TiMoSi4 (F222)
functional: DFT-PBE
lattice constant a: 4.690 angstrom
lattice parameter b: 8.279 angstrom
c: 8.566 angstrom
mass per unit volume: 5.116 g cm⁻³
average nearest-neighbor distance: 2.518 angstrom
mean interatomic distance between molybdenum and its 10 nearest neighbouring atoms: 2.668 angstrom